First-principles data

crystal	space group	method	DOS at the Fermi level [per eV per atom]
SrAu4Ga2Sn	R-3m	r2SCAN meta-GGA	0.28
Sc6Sn5	Ibam	r2SCAN meta-GGA	0.66
Fe2Rh3Cu	P4/mmm	r2SCAN meta-GGA	0.40
Ho3Tl5	Cmcm	r2SCAN meta-GGA	0.48
Zr3Co	Pnma	r2SCAN meta-GGA	1.21
MgTaCo2	P4/mmm	r2SCAN meta-GGA	0.42
Sc3Ni6Ga2	Im-3m	r2SCAN meta-GGA	0.57
Sc6FeTe2	P-62m	r2SCAN meta-GGA	0.84